Computed values

formula	space group	method	remark	energy of mixing from Nb3VS10 and Ta3VS10 in the Pm structure [meV/atom]
VNbTa2S10	Pm	r2SCAN+D3(BJ)+SOC	-	-1.073
VNb2TaS10	Pm	r2SCAN+D3(BJ)+SOC	doubtful: the cell and its end members may not have kept one structure	0.203